Calculated properties

The band of the O-H stretch of OH bonded to Ge (2 modes per cell) at the reacting site after the step O-H* + MoO2Cl2 → O-MoO2Cl* + HCl on Ge(100)-(2×1), with one OH and one H on each dimer, and every OH on the same side of the row (1.3 nm² cell) was studied in r²SCAN+rVV10 (remark: not checked against measurements; this method's intensities are noisy on Si and Ge, and weak ones by twofold or more; the product may have lower forms), where its infrared band strength per cell for out-of-plane polarisation equals 46 km/mol.
Within DFT (PBEsol), the band of the umbrella of CH3 bonded to O (mixed with the antisymmetric deformation of CH3 bonded to O; 3 modes per cell) at the reacting site after the step O-H* + Si(nPr)(OMe)3 → O-Si(nPr)(OMe)2* + MeOH on low-cristobalite SiO2(101) (single-silanol coverage: 4.9 nm⁻²) (supercell cross-section 1.6 nm²) (remark: not checked against measurements; the product may have lower forms) is found to have an infrared band strength per cell for out-of-plane polarisation of 2.5 km/mol.
Within DFT (PBEsol), the band of the rock of CH3 bonded to N (mixed with the rock of CH3 bonded to C; skeletal bend at N bonded to two C and Hf; the 3rd highest in wavenumber of 3 such; one mode per cell) at the reacting site after the step N-H* + Hf(NEtMe)4 → N-Hf(NEtMe)3* + HNEtMe on AlN(10-10) passivated with one NH2 group on every outermost Al and one H atom on every outermost N (supercell cross-section 0.9 nm²) (remark: not checked against measurements; the product may have lower forms; rough, from few k-points) is found to have an I_IR per cell (in-plane, x + y) of 62 km/mol.
Within rev-vdW-DF2, the band of the antisymmetric deformation of CH3 bonded to N (4 modes per cell) at the reacting site after the step N-H* + SiMe3(NMe2) → N-SiMe2(NMe2)* + CH4 on β-Si3N4(0001) with NH2 and NH coverages of 6.0 and 6.0 nm⁻² (supercell cross-section 1.5 nm²) (remark: not checked against measurements; the product may have lower forms) is found to have an infrared band strength per cell for out-of-plane polarisation of 15 km/mol.
The band of the umbrella of CH3 bonded to C (mixed with the wag of CH2 bonded to C and N; 3 modes per cell) at the reacting site after the step O-H* + Hf(NEtMe)4 → O-Hf(NEtMe)3* + HNEtMe on Si(100)-(2×1), with one OH and one H on each dimer, and every OH on the same side of the row (1.2 nm² cell) was studied in r²SCAN+rVV10 (remark: not checked against measurements; this method's intensities are noisy on Si and Ge, and weak ones by twofold or more; the product may have lower forms), where its infrared band strength per cell for out-of-plane polarisation equals 6.5 km/mol.
The band of the O-H stretch of OH bonded to two Al (the lower in wavenumber of 2 such; one mode per cell) at the reacting site before the step O-H* + O-HfCl3* → (O)2HfCl2* + HCl (earlier: HfCl4 binds at O-H and loses Cl as HCl) on hydroxylated α-Al2O3(0001), with 15.3 bridging OH per nm² (1.4 nm² cell) was studied in DFT (PBEsol) (remark: not checked against measurements; rough, from few k-points), where its I_IR per cell (in-plane, x + y) equals 28 km/mol.